Crystal; Case; Functional; Remark; X-ray absorption onset E_onset at the O K edge (0.25 Mb criterion) [eV]; Spectral centroid E_c of the oxygen K-edge absorption in the range 528 to 548 eV [eV]; O K-edge NEXAFS peak position (1st of 2) [eV]; Energy position of oxygen K-edge XANES peak 2 of 2 [eV]
amorphous InGaZnO4 (cooled at 270 K/ps); "O atom (neighbours Zn at 1.92 Å (which has 4 O), Zn at 1.95 Å (4 O), Zn at 1.99 Å (4 O), Zn at 2.03 Å (4 O); 3.13 Å from the defect) at an O vacancy (charge +2; the missing O was bonded to 2 In and 2 Zn; nearest metals In at 2.2 Å, In at 2.4 Å, Zn at 2.7 Å, Zn at 2.9 Å and Zn at 3.1 Å), 1 eV broadening, energy scale calibrated to ZnO's measured peak"; r2SCAN with half a core hole; "such values missed their lab check; a learned potential made the glass"; 532.57; 538.82; 535.8; 540.6